Simulation summary

Compound	Symmetry	Functional	Average distance between As and its 5 nearest neighbours [angstrom]
MgAs$_{2}$O$_{6}$	C2/m	GGA-PBEsol	1.813